Calculated properties

| compound | space group | theory | result |
|---|---|---|---|
| cubic CsHgBr₃ | Pm3̄m, #221 | r²SCAN+rVV10 | unscreened Drude plasma frequency ħω_p 1.40 eV; lowest plasmon energy 0.60 eV; interband transition threshold 1.11 eV; transparency bandwidth above the plasmon resonance 0.52 eV; solar absorptance αs (opaque) 84 %; daylight transmittance of a 10 nm film 81 % |
| K2TeSe2 | Cmc21 | r²SCAN+rVV10 | n(K 3p) per atom summed over filled states 6.0; band center ε_3p − E_VBM of occupied K states -13.85 eV; n(Te 5s) per atom summed over filled states 1.9; band center ε_5s − E_VBM of occupied Te states -11.14 eV; n(Te 5p) per atom summed over filled states 3.9; band center ε_5p − E_VBM of occupied Te states -3.05 eV |